DFT results

formula, symmetry, system, method, remark, result, experiment
Al2AuNb, No. 123, +1% biaxial strain in the (100) plane, PBEsol, without LO-TO splitting, top optical phonon 327 cm-1, -
Ru2ZrSi, No. 225, -3% uniaxial strain along [001], HSE06, -, computed band gap 0.6 eV, -
IrSF, P3m1, -, DD-PBE0, -, computed band gap 2.2 eV, -
L10 CoPt, P4/mmm, -, HSE06, doubtful: the cell isn't fully relaxed, computed band gap 0.0 eV, "CoPt (phase not stated): band gap 0 eV (metallic, no gap)"
TaFeF6, No. 225, -, PBEsol, -, lowest optical phonon at the zone centre (negative if imaginary) 39.48 cm⁻¹, -
Na4AuBr3, Cmmm, -, LDA (VWN), -, hole mass (harmonic mean over directions) 0.799 m_e, -
ilmenite-type sodium manganese trichloride, -, +3% biaxial strain in the (11-20) plane, PBEsol, -, "largest spin moment on one atom 4.445 μB; energy relative to the unstrained cell 5.288 meV/atom; mean in-plane stress, positive in tension 1.205 GPa", -
Zn3Ag2Pt, No. 123, -, PBEsol, -, volume 15 Å³/atom, -
PdV2C, No. 160, -, PBEsol, -, volume 12 Å³/atom, -
Hf2Se3Te, Cm, at 2 GPa, r2SCAN+D3(BJ), -, lowest optical phonon at the zone centre (negative if imaginary) 58.98 cm⁻¹, -
Zn3Zr4Ti, No. 123, -, r2SCAN-L, doubtful: it relaxed to a cell whose proportions differ from the given one's by over 8%, volume 19 Å³/atom, -
ordered Mg0.75Cd0.25O, No. 215, -, WC, -, energy of formation -2.3 eV/atom, -
AlGa5N4P2, No. 156, -, PET-MAD-S 1.6 (machine-learned potential), -, bulk modulus 139 GPa, -
Sn4AsSbBr2, No. 10, -, r²SCAN, -, density 5.679 g/cm³; mean distance to the nearest neighbour 3.020 Å; lattice constant a 7.549 Å; lattice constant b 4.372 Å; lattice constant c 7.790 Å; β of the conventional cell 109.0 °, -
Ca3STe2, No. 139, -, PBEsol, -, hole mass (harmonic mean over directions) 0.315 m_e; shear modulus (Hill average) 28.73 GPa; Young's modulus (Hill average) 70.88 GPa; elastic constant C11 79.66 GPa; elastic constant C12 35.55 GPa, -
zincblende beryllium monosulfide, No. 216, -, HLE16, -, mean electronic relative permittivity 4.493; long-wavelength refractive index (mean over directions) 2.120; birefringence (extraordinary less ordinary index) 0.000, -
Ga2Te3, Imm2, -, PBEsol, -, volume 30 Å³/atom, -
Se2Br, C2/m, -, LDA, without LO-TO splitting, top optical phonon 261 cm-1, -
WCrCl6, No. 148, -, PBEsol, not the ground state, density 4.519 g/cm³; mean distance to the nearest neighbour 2.371 Å; lattice constant a 5.939 Å; lattice constant c 16.18 Å; mean distance from Cl to its 2 nearest neighbours 2.371 Å, -
VAg2PO6, No. 12, +2% biaxial strain in the (010) plane, r²SCAN, -, longest distance from V to its first shell of neighbours 1.692 Å; strain normal to the (010) plane -0.972 %, -
SnSrSe2, No. 166, -, r²SCAN, without LO-TO splitting, top optical phonon 150 cm-1, -
InBaSi2Ge, No. 44, -, r²SCAN, -, volume 25 Å³/atom, -
β1-Cu3Al, Fm-3m, -, r²SCAN, -, lowest optical phonon at the zone centre (negative if imaginary) 164.3 cm⁻¹, -
In3Al2P2As3, R3m, -, PBE0-1/3, -, computed smallest direct gap 2.512 eV, -